- Re atom occupying an Pd site in amorphous Pd80Si20, mean over sites: PBEsol on r2SCAN geometries (remark: not checked against measurements; a learned potential made the glass; only 1 site gave a value; sites were chosen for an easy hop of the host's atom) migration barrier into a neighboring Pd vacancy 0.48 eV